First-principles data

GeSb$_{2}$Se$_{2}$Te$_{2}$ (R$\bar{3}$m) by DFT (LDA) => frequency of the lowest Γ-point optical mode (negative values denote imaginary frequencies) 32.13 1/cm
CaCdS$_{2}$O$_{8}$ (Amm2) by SevenNet-l3i5 (machine-learned potential) => frequency of the lowest Γ-point optical mode (negative values denote imaginary frequencies) 51.63 1/cm
CdZnCl4 (C2/m) by PBE+D3(BJ) => frequency of the lowest Γ-point optical mode (negative values denote imaginary frequencies) 56.26 1/cm
vanadium rhenium boride (VReB$_{4}$) (P$\bar{6}$m2) by MACE-MPA-0 (machine-learned potential) => frequency of the lowest Γ-point optical mode (negative values denote imaginary frequencies) 150.8 1/cm
lutetium scandium nitride (LuSc$_{2}$N$_{3}$) (P$\bar{3}$m1) by MACE-MPA-0 (machine-learned potential) => frequency of the lowest Γ-point optical mode (negative values denote imaginary frequencies) 140.5 1/cm
AuCuSn$_{2}$ intermetallic (P$\bar{3}$m1) by PET-OMAD-S (machine-learned potential) => frequency of the lowest Γ-point optical mode (negative values denote imaginary frequencies) 81.47 1/cm
Hf$_{2}$Se$_{3}$S (Cm) by PET-OMat-S+D3(BJ) (machine-learned potential) => frequency of the lowest Γ-point optical mode (negative values denote imaginary frequencies) 57.75 1/cm
manganese zinc telluride (MnZnTe$_{2}$) (P$\bar{3}$m1) by MACE-MPA-0 (machine-learned potential) => frequency of the lowest Γ-point optical mode (negative values denote imaginary frequencies) 49.38 1/cm